clean 2×1-reconstructed Si(001) surface, band of the antisymmetric Si-H stretch of SiH3 bonded to Si (2 modes per cell) at the reacting site after the step SiH4(g) → SiH3* + H* (at the two atoms of one dimer (bare Si and bare Si)), computational cell 2.4 nm² in area by rev-vdW-DF2 (remark: not checked against measurements; the product may have lower forms) → infrared intensity I⊥ (per cell, field perpendicular to the surface plane) 17 km/mol
(101)-oriented alpha-cristobalite SiO2 with 4.9 Q3 Si-OH surface sites per nm², band of the antisymmetric deformation of CH3 bonded to Si (4 modes per cell) at the reacting site after the step O-H* + SiMe2(NMe2)2 → O-SiMe2(NMe2)* + HNMe2, computational cell 1.6 nm² in area by r2SCAN+rVV10 (remark: not checked against measurements; the product may have lower forms) → infrared intensity I⊥ (per cell, field perpendicular to the surface plane) 5.2 km/mol